Calculated properties

At the r2SCAN+rVV10 level, rhombohedral Tl4Y3ScS8 [R-3m] shows an atomic volume of 25.0 Å³ per atom.